thermal IrSi ALD on IrSi(011) (Si termination, b < a < c) with Ir(acac)3 precursor followed by SiH<sub>3</sub>N(CH<sub>3</sub>)<sub>2</sub> co-reactant, doses: 10 Pa for 2 s then 100 Pa for 10 s, with 5 s purges, acac: acetylacetonate | a mean-field microkinetic model on optB88-vdW//rev-vdW-DF2 (worse than guessing on published processes) (remark: this model missed its lab check; growth from the precursor alone may be false; the model has no sink for the precursor's carbon, so any that stays limits growth; self-limited growth, off the film's composition) | net Ir growth per cycle (300 °C) 2.1 atoms/nm² | net Si growth per cycle (300 °C) 3.5 atoms/nm²